First-principles data

Task: estimate the DFT-HSE06 result for a (010) film of Al2Cu (about 8 Å thick ({110} on the underlying cubic axes), with Co for the outermost Cu).
Answer: work function 4.26 eV

Task: estimate the r2SCAN+rVV10 result for the Ta4CoP (101) surface (space group P4/mcc) (film thickness 5.7 Å).
Answer: work function 4.23 eV

Task: estimate the DFT-r2SCAN result for the SrCaAg (110) surface (space group I4mm) (film thickness 10.7 Å).
Answer: work function 2.67 eV

Q: What does DFT-r2SCAN give for the TiTaMn (100) surface (space group I4mm) (film thickness 10.6 Å)?
A: The work function is 3.76 eV.

Task: estimate the MVS result for the Hf4AlP (101) surface (space group P4/mcc) (film thickness 8.2 Å).
Answer: work function 3.52 eV

Task: estimate the DFT-PBEsol result for the SrCaPtAu (110) surface (space group F-43m) (film thickness 7.6 Å).
Answer: work function 2.86 eV

Task: estimate the DFT-HSE06 result for the Sc3As2S (10-10) surface (space group P-3m1) (film thickness 13.1 Å).
Answer: work function 3.94 eV

Q: What does DFT-PBEsol give for the Cu2SnTe3 (100) surface (space group Imm2) (film thickness 4.3 Å) (remark: doubtful: this method may have relaxed the cell to another structure than the given one)?
A: The work function is 4.83 eV.

Q: What does DFT-HSE06 give for the Nb5Mn (101) surface (space group P4/mmm) (film thickness 9.1 Å)?
A: The work function is 3.50 eV.

Q: What does BEEF-vdW give for the MoRhPt (110) surface (space group I4mm) (film thickness 5.8 Å)?
A: The work function is 5.10 eV.

Q: What does DFT-r2SCAN give for the MgTaRh2 (110) surface (space group P4/mmm) (film thickness 10.7 Å)?
A: The work function is 4.47 eV.

Task: estimate the vdW-DF-cx result for the (110) surface of Mg3La4Y (space group P4/mmm) (8.2 Å film).
Answer: work function 2.34 eV

Q: What does r2SCAN+D3(BJ)-ATM give for the (10-10) surface of BaPdAg2Ga4 (space group R-3m) (6.3 Å film)?
A: The work function is 3.70 eV.

Task: estimate the DFT-HSE06 result for the (110) surface of RuB (space group I41md) (5.0 Å film).
Answer: work function 4.69 eV

Q: What does DFT-r2SCAN give for the AlB2-type BaGa2 (11-20) surface (film thickness 4.4 Å)?
A: The work function is 2.62 eV.

Q: What does DFT (LDA) give for the VNiGe (010) surface (space group P21/m) (film thickness 10.1 Å)?
A: The work function is 4.83 eV.

Q: What does DFT-HSE06 give for a (001) film of LaPdGe2 (about 9 Å thick, with Lu for the outermost La)?
A: The work function is 4.37 eV.

Q: What does DFT-PBEsol give for the RuPSe (010) surface (space group P21/c) (film thickness 11.8 Å)?
A: The work function is 4.77 eV.

Q: What does DFT-PBEsol give for the (101) surface of La3Cu4P4O2 (space group I4/mmm) (3.9 Å film) (remark: doubtful)?
A: The work function is 4.37 eV.

Q: What does DFT (LDA) give for the TiAuAl (11-20) surface (space group P-6m2) (film thickness 10.9 Å)?
A: The work function is 4.77 eV.

Q: What does DFT-r2SCAN give for the MgZrRh (100) surface (space group P4/nmm) (film thickness 16.2 Å)?
A: The work function is 3.89 eV.

Q: What does DFT-PBEsol give for a (100)-oriented film of Sc2Te (thickness ≈ 8 Å, In substituted for the outermost Sc)?
A: The work function is 4.07 eV.

Task: estimate the DFT-PBEsol result for the Zr8Cu (001) surface (space group I4/mmm) (film thickness 4.2 Å).
Answer: work function 3.76 eV

Q: What does HISS give for the Sc2TeSe (11-20) surface (space group P-6m2) (film thickness 3.9 Å)?
A: The work function is 3.63 eV.